[r2SCAN on r2SCAN+rVV10 geometries] hydroxylated m-HfO₂(1̄11) with terminal and bridging OH coverages of 2.3 and 2.3 nm⁻², surface Hf atom (bonded to 6 O, and to Xe of the adsorbate; 1.9 Å below the adsorbate-free surface's top heavy atom) beside reacted XeF2 (split into Xe (on Hf) and 2 × F (on Hf)), θ = 0.76 nm⁻² (remark: other products may be lower): ground-state q_Bader(Hf) = 2.61 e, Bader atomic charge q(Hf) in the core-hole final state, hole charge counted = 2.75 e